First-principles data

According to r2SCAN+rVV10, the reaction HfCp(NMe2)3 → C11H22HfN3* + H* (by C-H scission; HfCp(NMe2)3 = (cyclopentadienyl)tris(dimethylamido)hafnium) at a full inhibitor layer of isopropanol (bound by iPrOH → C3H7O* + ½ H2; 3.8 per nm²) on pristine Ru(0001) (1.57 nm² cell) (remark: the inhibitors move aside, over an unknown barrier) has a reacting C-H distance at the transition state of 1.54 Å, a reacting H-Ru distance at the transition state of 1.65 Å and a reacting C-Ru distance at the transition state of 2.05 Å.

According to r2SCAN+rVV10, the reaction Ru(EtCp)2 → C14H17Ru* + H* (by C-H scission; Ru(EtCp)2 = bis(ethylcyclopentadienyl)ruthenium) at a full inhibitor layer of (dimethylamino)trimethylsilane (bound by SiMe3(NMe2) → SiC5H14N* + ½ H2; 2.0 per nm²) on pristine W(110) (1.48 nm² cell) (remark: the inhibitors move aside, over an unknown barrier) has a reacting C-H distance at the transition state of 1.42 Å, a reacting H-W distance at the transition state of 1.79 Å and a reacting C-W distance at the transition state of 2.43 Å.

At the r2SCAN+rVV10 level, the reaction HfCp(NMe2)3 → C11H22HfN3* + H* (by C-H scission; HfCp(NMe2)3 = (cyclopentadienyl)tris(dimethylamido)hafnium) at a full inhibitor layer of butyl(dimethylamino)dimethylsilane (bound by SiMe2(nBu)(NMe2) → SiC8H20N* + ½ H2; 1.3 per nm²) on bare Cu(111) (1.48 nm² cell) shows a reacting C-H distance at the transition state of 2.10 Å, a reacting H-Cu distance at the transition state of 3.09 Å and a reacting C-Cu distance at the transition state of 3.54 Å.